First-principles data

According to the RPA on the bulk modulus (on r2SCAN's orbitals), Pt4Zr3Th (space group Pmm2) has a bulk modulus K calculated within the RPA of 178 GPa. According to DFT-r2SCAN, Sr3Nb2As4 (space group P21/c) has a mass per unit volume of 5.11 g/cm^3, an energy above the convex hull of competing phases of 60 meV per atom and an E_coh of 4.35 eV per atom. At the DFT-r2SCAN level, SrCuIn5 (space group I4mm) (no spin) shows a volume of 26 Å3/atom. At the DFT-r2SCAN level, Al2Mn(100) surface (space group C2/c) shows an electron work function of 4.3 eV. According to DFT-r2SCAN, TcHfO4 (space group P2/c) has a ΔH_f of -2.7 eV per atom. At the DFT-r2SCAN level, ZnCo (space group P21/m) shows a largest atomic magnetic moment of 1.85 Bohr magnetons, a magnetization of 0.00 T, an absolute value of the spin polarization at E_F of 0.00 % and an energy of the lowest non-ferromagnetic order relative to the ferromagnetic state of -37.8 meV per magnetic atom. According to DFT-r2SCAN, IrCr2O6 (space group P42/mnm) has a largest atomic magnetic moment of 1.92 Bohr magnetons, a magnetization of 0.39 T, an absolute value of the spin polarization at E_F of 99 % and an energy of the lowest non-ferromagnetic order relative to the ferromagnetic state of 53 meV per magnetic atom. According to DFT-r2SCAN, Co8GeS8 (space group Fm-3m) has a largest atomic magnetic moment of 1.10 Bohr magnetons, a magnetization of 0.00 T and an absolute value of the spin polarization at E_F of 0.00 %. At the DFT-HSE06 level, NaMn6O12P (space group I41/acd) shows a calculated electronic band gap of 2.5 eV. At the DFT-r2SCAN level, CoReNb (space group Imma) shows a largest atomic magnetic moment of 1.62 Bohr magnetons, a magnetization of 0.00 T, an absolute value of the spin polarization at E_F of 0.00 % and an energy of the lowest non-ferromagnetic order relative to the ferromagnetic state of -102 meV per magnetic atom. According to DFT-r2SCAN, Ni5CoSi3 (space group P21/m) has a mass per unit volume of 7.61 g/cm^3, an energy above the convex hull of competing phases of -2 meV per atom, an E_coh of 5.16 eV per atom and a N(E_F) of 0.31 per eV per atom. At the DFT-r2SCAN level, SrTiO5Te (space group P21/c) shows a magnetization M of 0.0 μB per atom. According to DFT-PBEsol, Nb4K2O11 (space group P1) has a calculated smallest direct band-gap energy E_g,dir of 2.34 eV. According to DFT-r2SCAN, NbCaO3 (space group R3c) (remark: the magnetic order is undecided) has a largest atomic magnetic moment of 0.09 Bohr magnetons, a magnetization of 0.03 T and an absolute value of the spin polarization at E_F of 10 %. At the DFT-r2SCAN level, GaInCu2S4 (space group I-42m) shows an incompressibility of 80 GPa. At the DFT-r2SCAN level, MoNiSi (space group Pnma) shows a mass per unit volume of 8.06 g/cm^3, an E_coh of 5.47 eV per atom and a N(E_F) of 0.547 per eV per atom.